Calculated properties

Within PBEsol, diffusion of interstitial manganese in hafnium(IV) silicate in I41/amd (path: the lowest for long-range travel along one line, charge +3) (remark: the supercell may bias an open shell's anisotropy; not checked against measurements) is found to have a rate of change of the diffusion barrier with equibiaxial tensile strain in the (001) plane of -40 meV/% and a strain sensitivity of the diffusion (migration) barrier, ∂Em/∂ε, uniaxial stress along [100], tension positive of -19 meV/%.
Within HSE06, Mn migration by the interstitial mechanism in alpha-Al2O3 in R-3c (path: the lowest for long-range travel within one plane, charge +1) (remark: a change of spin could lower the barrier; a rival form or path lies close; the supercell may bias an open shell's anisotropy; not checked against measurements) is found to have a rate of change of the diffusion barrier with equibiaxial tensile strain in the (001) plane of -170 meV/%, a min. dE_m/dε over orientations (uniaxial stress ∥ [100], tensile ε > 0) of -149 meV/% and a highest change in migration barrier per unit tensile strain over all orientations, uniaxial stress along [100] of -9 meV/%.
Within PBEsol, diffusion of interstitial chromium in wurtzite beryllium monoxide in P63mc (path: the lowest for long-range travel within one plane, charge +3) (remark: a rival form or path lies close; the supercell may bias an open shell's anisotropy; not checked against measurements) is found to have a rate of change of the diffusion barrier with equibiaxial tensile strain in the (001) plane of 33 meV/%, a min. dE_m/dε over orientations (uniaxial stress ∥ [100], tensile ε > 0) of -17 meV/% and a highest change in migration barrier per unit tensile strain over all orientations, uniaxial stress along [100] of 32 meV/%.
Within r2SCAN, Mn migration by the interstitial mechanism in rhombohedral LaAlO3 in R-3c (path: the lowest for long-range travel, charge +2) (remark: rough, as the host's stress is far from linear; a rival form or path lies close; the supercell may bias an open shell's anisotropy; not checked against measurements) is found to have a rate of change of the diffusion barrier with equibiaxial tensile strain in the (001) plane of -171 meV/%, a min. dE_m/dε over orientations (uniaxial stress ∥ [100], tensile ε > 0) of -251 meV/% and a highest change in migration barrier per unit tensile strain over all orientations, uniaxial stress along [100] of 118 meV/%.